Calculated properties

## monoclinic BiSb3Te6 (Cm, #8), sheet, 2 monolayers
PBE+D4 results
electron affinity (EA): 4.20 eV

## 3C-SiC (F-43m), (110) surface, 12.4 Å film, hydrogen-capped
DFT-LDA results
electron affinity (EA): 3.45 eV

## tetragonal ordered Sn0.5Ge0.5O2 (I41/a, #88), (001) slab, 8.0-Å-thick slab
MS2 results
electron affinity (EA): 6.43 eV

## Cu2O (Pn-3m), (111) surface, 5.0 Å film
GGA-PBEsol results
electron affinity (EA): 4.74 eV
measured: Cu2O (cuprite, Pn-3m): electron affinity 3.3 eV (approximate)